{"compound": "(1 1 0) As1 Bi3 S6 surface", "space_group": "#36", "system": "S-terminated, with Bi beneath, from the bulk band edges", "method": "HSE", "electron affinity (EA) [eV]": 4.0}